Calculations on a surface O atom (bonded to H and Si, and to Hf of the adsorbate; level with the adsorbate-free surface's top heavy atom) beside the adsorbed product of the step O-Hf(NEt2)3* + H2O → O-Hf(NEt2)2(OH)* + HNEt2 (earlier: Hf(NEt2)4 binds at O-H and loses NEt2 as HNEt2) on (101) surface of α-cristobalite SiO₂ with a single-silanol density of 4.9 nm⁻² (coverage 0.61 per nm²) with r²SCAN ΔSCF on r²SCAN+rVV10 geometries (remark: its lab check passed, but had no case like this; the product may have lower forms) yield a core-level O 1s binding energy (from the vacuum level of the adsorbate-free surface, calibrated to one measured line) of 538.82 eV, a core-level O 1s binding-energy shift (relative to the substrate's own line) of 0.85 eV, an initial-state part of the O 1s shift (relative to the substrate's own line) of 0.78 eV and a final-state (screening) part of the O 1s shift (relative to the substrate's own line) of 0.07 eV.
With ωB97M(2)//PBE0-D3(BJ), we obtain for gaseous [VBr4]2 (remark: a ground state's spin is unsure) an energy of the broken-symmetry singlet relative to the triplet of 0.1 kJ/mol.
With RPBE, we obtain for O incorporated interstitially at the interface of a commensurate heterostructure of tetragonal MoSi₂(110) and N-terminated WC-type TaN(0001) (one solute atom per 0.71 nm², matched at 4:9 surface cells, rotated by 0.1°, TaN strained by 2.8% and 2.5%) (remark: not checked against measurements; an idealized interface, with no sites tried inside the TaN) a segregation energy from an interstitial site in bulk MoSi2 (negative if bound) (most stable site) of -4.00 eV.
Calculations on the reaction Al* + F* + CH4(g) → Al(CH3)* + HF(g) at a top Al atom (originally bonded to 2 O and 2 F) on amorphous Al₂O₃ surface with an F coverage of 7.2 nm⁻² (1.11 nm² cell) with RPBE//r²SCAN+rVV10 (remark: not checked against measurements; one patch of a glass that a learned potential made; the surface is metastable, as it has a lower form) yield a reaction energy of the ligand's uptake of 1.84 eV.
Calculations on the gas-phase dissociative ionization e⁻ + ZnMe2(thf) → ZnMe(thf)⁺ + CH3 + 2 e⁻ (thf: tetrahydrofuran) with PBE0-D3(BJ)//ωB97X-D3(BJ) (remark: not checked against measurements) yield a thermochemical threshold energy at 0 K of 8.00 eV.
With ωB97M-V//ωB97X-D3(BJ), we obtain for the VF₂ + O channel of gas-phase VOF₂ dissociation (remark: not checked against measurements; unsure, as CCSD(T) disagrees) a bond dissociation energy at 0 K of 5.56 eV.
With LAK on r²SCAN geometries, we obtain for an In atom (bonded to 5 O at 2.04 to 2.40 Å) in amorphous InGaZnO₄ cooled from the melt at 3 K/ps (defect-free, quenched sample 4) (remark: such values missed their lab check, which had only other elements; a learned potential made the glass) a quadrupole coupling C_Q of ¹¹⁵In of -192 MHz.
With r²SCAN, we obtain for a freestanding 1.05-nm-thick (110)-oriented thin film of cubic AlRu in Pm3̄m (5 atomic layers, with 7.9 N atoms/nm² adsorbed in an ordered layer on the top face) (remark: this method missed its lab check on elements' work functions; magnetic here, unlike the bulk, perhaps spuriously) a work function (mean of the top and bottom faces) of 5.25 eV.
Calculations on hydroxylated monoclinic HfO₂ (001) slab, 7.6 bridging OH per nm², 3.8 OH per nm² replaced by F (1.05 nm² cell) with r²SCAN+rVV10 (remark: from a provisional projection) yield a mean F-Hf ICOHP (added F bonded to 2 Hf) of -3.89 eV and a mean F-Hf bond order ICOBI (added F bonded to 2 Hf) of 0.39.
Calculations on a Cu_{Si} center in tetragonal MoSi₂ in I4/mmm (rich limits set by the pure elements or spontaneous vacancies, ignoring other compounds) with PBEsol on r²SCAN geometries (remark: not checked against measurements; may not be converged with the cell's size) yield a solution energy (Mo-rich, Cu from bulk Cu) of 0.62 eV and a solution energy (Si-rich, Cu from bulk Cu) of 1.52 eV.
Calculations on hfac* + HCOOH* → Hhfac* + HCOO* on Ru(0001) (Hhfac: hexafluoroacetylacetone (enol), hfac: hexafluoroacetylacetonate) with rev-vdW-DF2 (remark: this method missed its lab check; a lower minimum lies just before the saddle) yield an activation barrier from the separately adsorbed reactants of 0.09 eV.
With HSE, we obtain for diffusion of interstitial Ag in diamond-cubic Ge in Fd3̄m (path: the lowest for long-range travel, charge +1) a migration barrier of 0.30 eV.
With PBE0-D3(BJ), we obtain for the gas-phase reaction Ru(EtCp)(dmpd) → Ru(EtCp) + dmpd (dmpd: 2,4-dimethylpentadienyl) a shortest Ru-C distance to the leaving ligand in the reactant of 2.143 Å, a longest Ru-C distance to the leaving ligand in the reactant of 2.165 Å, a total Wiberg-Mayer bond order to the leaving ligand of 2.08, a Bader charge on the leaving ligand in the reactant of -0.40 e and an electronic dissociation energy to unrelaxed fragments of 661 kJ/mol.
With CCSD(T)//PBE0-D3(BJ), we obtain for the gas-phase reaction VMe4 + H2O → VMe3(OH) + CH4 (remark: not checked against measurements; the barrier from the reactants' complex may be much higher) an activation enthalpy at 298 K (one step, from separated reactants) of 23.2 kJ/mol.
Calculations on the gas-phase reaction Ru(tBu-amd)2(CO)2 → Ru(tBu-amd)2(CO) + CO (tBu-amd: N,N'-di-tert-butylacetamidinato) with ωB97M(2)//PBE0-D3(BJ) (remark: this method missed its lab check) yield a bond dissociation enthalpy at 298 K of 182.1 kJ/mol.
With r²SCAN ΔSCF on r²SCAN+rVV10 geometries, we obtain for a surface Co atom (bonded to 7 Si, and to Al of the adsorbate; 0.6 Å below the adsorbate-free surface's top heavy atom; one of 3 alike) beside reacted AlMe3 (split into CH3Al (on Co and Si) and 2 × CH3 (on Si)) on bare CoSi2(111), ending in a Si-Co-Si trilayer (coverage 0.91 per nm²) (remark: its lab check passed, but had no case like this; other products may be lower) a core-level Co 2p3/2 binding-energy shift (relative to the substrate's own line) of -0.32 eV, an initial-state part of the Co 2p3/2 shift (relative to the substrate's own line) of -0.18 eV and a final-state (screening) part of the Co 2p3/2 shift (relative to the substrate's own line) of -0.14 eV.